DFT results

crystal; space group; system; functional; result
Hf4C3As; P6_3/mmc, no. 194; -; r²SCAN; "calculated density 12.13 g/cm3; energy relative to competing phases -1 meV/atom; atomisation energy per atom 7.50 eV per atom; density of states at the Fermi level 0.20 per eV per atom"
In(OH)3; R-3, no. 148; (02-21) facet; r²SCAN; valence band maximum below the vacuum level 6.29 eV